DFT results

* hexafluorobutadiene adsorbed on amorphous SiO2 with 4.1 Si-CH3 per nm², non-dissociative adsorption, θ = 0.69 nm⁻²: HSE06-D3//r²SCAN+rVV10 (remark: not checked against measurements; one small patch, and a learned potential made the glass; at best metastable, as a reacted form is lower in r2SCAN+rVV10) adsorption energy (negative if bound) -0.51 eV
* Zr(NEtMe)4 adsorbed on Si(100)-(2×1), with one Cl on each dimer atom, non-dissociative adsorption, θ = 0.42 nm⁻²: RPBE-D3//r²SCAN+rVV10 (remark: not checked against measurements; the gap nearly closes, so it's sensitive to the cell and method) adsorption energy (negative if bound) -0.60 eV